Simulation summary

Ba2PtAl in R3m
functional: TASK
mean density of states in a window of roughly ±0.2 eV centred on EF: 0.858 states/eV per atom
mean Fermi velocity ⟨vF⟩: 3.042 10⁵ m/s